Computed values

Crystal, Symmetry, Functional, Density ρ [g/cc], Energy above the convex hull of competing phases [meV atom⁻¹]
Mo31 O48 Te1, #146, r2SCAN+U, 6.62, 54